Simulation summary

When Ag1 Fe1 [P4/mmm, #123] is calculated with AM05 (remark: doubtful: it includes the strain energy of another functional's geometry), the enthalpy of mixing ΔH_mix with respect to pure Fm-3m silver and Fm-3m iron is 437.5 meV/atom.